Simulation summary

formula	space group	case	theory	result
beta-silicon nitride	P63/m, No. 176	Pt atom occupying a Si lattice site (PtSi), charge +1, spin 1/2, about Cs symmetry	PBEsol on HSE06 geometries	net spin on all the N atoms 0.59 electrons; net spin on all the Pt atoms 0.35 electrons; net spin on all the Si atoms 0.05 electrons
sinoite (disilicon dinitride oxide)	-	oxygen divacancy (VO–VO), charge -1, spin 1/2, about Cs symmetry	PBEsol on HSE06 geometries	net spin on all the N atoms 0.27 electrons; net spin on all the O atoms 0.03 electrons; net spin on all the Si atoms 0.70 electrons